First-principles data

Crystal & Space group & System & Theory & Remark & VBM depth below vacuum [eV] & experiment \\
\hline
hexagonal YH$_3$O$_3$ & - & (0001) facet, 8.7 Å film & DFT (PBEsol) & - & 5.51 & - \\
InSiS3 & P-31m & sheet, 3 layers & DFT-LDA & - & 6.42 & - \\
LiInSi$_2$O$_6$ clinopyroxene & - & (001) facet, 5.1 Å film & vdW-DF & - & 6.02 & - \\
SrMg$_2$As$_2$ & P$\bar{3}$m1, trigonal & (11$\bar{2}$0) facet, 8.8 Å film & HSE06 hybrid DFT & - & 4.64 & - \\
LaCu$_2$F$_6$ & C2/m, monoclinic & (110) facet, 3.7 Å film & WC & - & 5.45 & - \\
In$_2$S$_3$ & Cm, monoclinic & sheet, 2 layers & mTASK & doubtful & 6.76 & - \\
SrSnS$_2$ & P2$_1$/m, monoclinic & (100) facet, 8.4 Å film & HSE06 hybrid DFT & - & 4.80 & - \\
SnO2 & Pnma & (001) surface, 11.3 Å film & r2SCAN+D3(BJ) & - & 8.48 & SnO2 (P42/mnm): ionisation energy = 8.6 eV \\
Ga$_6$Te$_2$Se$_3$S & Cm, monoclinic & sheet, 1 layer & SCAN+rVV10 & doubtful & 5.74 & - \\
Li$_2$O & P4$_2$/mnm, tetragonal & (001) facet, 9.2 Å film & SCAN & - & 5.12 & - \\
ZrPt$_2$S$_6$ & C2/m, monoclinic & sheet, 1 layer & rVV10 & - & 6.24 & - \\
Li$_3$LaAs$_2$ & - & (10-10) film, about 11 Å thick, with Cu for the outermost Li & HSEsol & - & 5.13 & - \\
KTlCl$_4$ & I4$_1$/a, tetragonal & (001) facet, 15.1 Å film & HSE06 hybrid DFT & - & 8.66 & - \\
W$_2$SnS$_5$Te & Cm, monoclinic & sheet, 2 layers & HSE06 hybrid DFT & doubtful & 6.12 & - \\
Li2NiO2 & P-3m1 & (0001) surface, 9.9 Å film & LDA+U+SOC & - & 3.59 & - \\
Ti$_3$Te$_4$ & C2/m, monoclinic & (110) facet, 3.6 Å film & HSE06 hybrid DFT & - & 4.49 & - \\